Simulation summary

We ran r2SCAN+SOC on a neutral Zn-on-Hf antisite in HfTiIr2Co2Zn2 in P-4m2 (32-atom cell) (remark: doubtful: the average over energy may be far from the value at the Fermi level itself, and can even change the other way) and found that its density of states N(E) averaged over approximately E_F ± 0.4 eV is 0.309 states/eV per atom.
When a neutral B vacancy (9-fold site) in W3CoB3 (tungsten cobalt boride) in Cmcm (42-atom cell) is calculated with BEEF-vdW, the density of states N(E) averaged over approximately E_F ± 0.4 eV is 0.457 states/eV per atom.
We ran r2SCAN+rVV10 on a substitutional Mo impurity at the vanadium site in V-W compound V2W in Fd-3m (1 in 16) and found that its density of states N(E) averaged over approximately E_F ± 0.4 eV is 0.693 states/eV per atom.
When a substitutional Bi impurity at the Nb site (site 2 of 2) in Nb-Pt compound NbPt3 in P21/m (1 in 8) is calculated with r2SCAN meta-GGA, the density of states N(E) averaged over approximately E_F ± 0.4 eV is 0.493 states/eV per atom.
We ran DFT-LDA on a neutral Mo vacancy in MoTiTe4 (molybdenum titanium telluride) in P-6m2 (24-atom cell) and found that its density of states N(E) averaged over approximately E_F ± 0.4 eV is 0.736 states/eV per atom.
When A15 niobium-germanium is calculated with MS-PBEl, the density of states N(E) averaged over approximately E_F ± 0.4 eV is 1.076 states/eV per atom.
When BaRh4Sn6 in I-42m is calculated with vdW-DF3-opt2, the density of states N(E) averaged over approximately E_F ± 0.4 eV is 0.340 states/eV per atom.
We ran r2SCAN meta-GGA on Hf6Co4Si3Ge3 in Amm2 and found that its density of states N(E) averaged over approximately E_F ± 0.4 eV is 0.679 states/eV per atom and its ΔE_mix vs. Cmcm Hf3Co2Si3 and Cmcm Hf3Co2Ge3 is 3.917 meV atom⁻¹.
We ran SOGGA on the Ta-Zn-Ga compound TaZn2Ga4 in I4/mmm and found that its density of states N(E) averaged over approximately E_F ± 0.4 eV is 0.358 states/eV per atom.
We ran WC on a substitutional Mn impurity at the Nb site (12-fold site) in Nb3B2 (niobium boride) in P4/mbm (8.33% Mn) and found that its density of states N(E) averaged over approximately E_F ± 0.4 eV is 0.359 states/eV per atom.
We ran r2SCAN meta-GGA on La3Ga3Ge (lanthanum gallium germanide) in Imm2 and found that its density of states N(E) averaged over approximately E_F ± 0.4 eV is 0.668 states/eV per atom.
We ran r2SCAN meta-GGA on a neutral La-on-Au antisite in La3Au2Cu4 in C2/m (27-atom cell) and found that its density of states N(E) averaged over approximately E_F ± 0.4 eV is 0.720 states/eV per atom.
We ran r2SCAN meta-GGA on a substitutional Fe impurity at the Cu site (site 1 of 5) in Co-Ni-Cu compound Co3Ni2Cu5 in P3m1 (20% Fe) and found that its density of states N(E) averaged over approximately E_F ± 0.4 eV is 0.709 states/eV per atom, its spin polarisation near the Fermi level is -59.03 %, its net spin magnetic moment per cell is 9.834 μ_B and its largest local magnetic moment (spin contribution) is 2.907 μ_B.
When L12 Pt3Ag in Pm-3m is calculated with r2SCAN+D3(BJ)-ATM, the density of states N(E) averaged over approximately E_F ± 0.4 eV is 0.822 states/eV per atom.
We ran DFT (PBEsol) on a neutral Cu-on-Nb antisite (14-fold site) in Nb-Ru-Cu compound Nb3Ru4Cu in I4/mmm (32-atom cell) and found that its density of states N(E) averaged over approximately E_F ± 0.4 eV is 0.491 states/eV per atom.
When a substitutional Fe impurity at the W site in W-Al compound WAl5 in P6322 (1 in 6) is calculated with HSE12s, the density of states N(E) averaged over approximately E_F ± 0.4 eV is 0.178 states/eV per atom.
When a neutral Si vacancy (site 2 of 3) in La2Ni3AgSi4 (lanthanum nickel silver silicide) in P-4m2 (30-atom cell) is calculated with DFT (PBEsol), the density of states N(E) averaged over approximately E_F ± 0.4 eV is 0.595 states/eV per atom.
We ran HSE06 hybrid DFT on a substitutional Cd impurity at the Hf site in dihafnium sulfide (Hf2S) in P63/mmc (1 in 16) and found that its density of states N(E) averaged over approximately E_F ± 0.4 eV is 0.225 states/eV per atom.
When TiIrSi (titanium iridium silicide) in Pnma is calculated with HSE12, the density of states N(E) averaged over approximately E_F ± 0.4 eV is 0.440 states/eV per atom.
We ran r2SCAN+SOC on a substitutional Rb impurity at the Cs site in CsAgCl3 (cesium silver chloride) in I4/mmm (1 in 6) and found that its density of states N(E) averaged over approximately E_F ± 0.4 eV is 0.221 states/eV per atom.
We ran r2SCAN meta-GGA on a neutral Fe-on-Zn antisite in La2FeZnO6 in R-3 (40-atom cell) and found that its density of states N(E) averaged over approximately E_F ± 0.4 eV is 0.180 states/eV per atom and its largest local magnetic moment (spin contribution) is 3.812 μ_B.
When a substitutional As impurity at the Sb site in Pd6SiSb2 in P31m (1 in 12) is calculated with rMS-RPBEl, the density of states N(E) averaged over approximately E_F ± 0.4 eV is 0.344 states/eV per atom.
We ran optB88-vdW on a neutral H interstitial in Ca2Cu2AsSb in P-6m2 (24-atom cell) (remark: doubtful: the average over energy may be far from the value at the Fermi level itself, and can even change the other way) and found that its density of states N(E) averaged over approximately E_F ± 0.4 eV is 0.143 states/eV per atom.
We ran DFT (PBEsol) on a neutral Sc vacancy (15-fold site) in Sc5Sn3 in P63/mcm (32-atom cell) and found that its density of states N(E) averaged over approximately E_F ± 0.4 eV is 0.859 states/eV per atom.
We ran HISS on Sn2Ge3 in Cm and found that its density of states N(E) averaged over approximately E_F ± 0.4 eV is 0.020 states/eV per atom.
When the La-Sc-Al compound LaScAl4 in F-43m is calculated with r2SCAN meta-GGA, the density of states N(E) averaged over approximately E_F ± 0.4 eV is 0.566 states/eV per atom.
When the Co-Ni-Cu compound CoNi5Cu4 in P4/mmm is calculated with DFT (PBEsol), the density of states N(E) averaged over approximately E_F ± 0.4 eV is 1.283 states/eV per atom, the spin polarisation near the Fermi level is -21.12 % and the largest local magnetic moment (spin contribution) is 1.703 μ_B.
We ran r2SCAN+SOC on a neutral vanadium vacancy in V2MoB6 (vanadium molybdenum boride) in P6/mmm (54-atom cell) and found that its density of states N(E) averaged over approximately E_F ± 0.4 eV is 0.381 states/eV per atom.
We ran DFT (PBEsol) on a neutral In-on-Pt antisite in Sr-Mg-Pt-In compound SrMg2PtIn in I4mm (25-atom cell) and found that its density of states N(E) averaged over approximately E_F ± 0.4 eV is 0.523 states/eV per atom.
We ran DFT (PBEsol) on a substitutional Al impurity at the Sn site in Pd-Sn-Bi compound Pd9Sn2Bi in P4/mmm (1 in 4) (remark: doubtful: the average over energy may be far from the value at the Fermi level itself, and can even change the other way) and found that its density of states N(E) averaged over approximately E_F ± 0.4 eV is 0.311 states/eV per atom.
When a neutral Au-on-Ru antisite in Sc3Ru2Au in P4/mmm (24-atom cell) is calculated with MS-PBEl, the density of states N(E) averaged over approximately E_F ± 0.4 eV is 0.439 states/eV per atom.
When a neutral W-on-Ti antisite in TiNbWN3 in P-6 (36-atom cell) is calculated with HSE06 hybrid DFT, the density of states N(E) averaged over approximately E_F ± 0.4 eV is 0.096 states/eV per atom.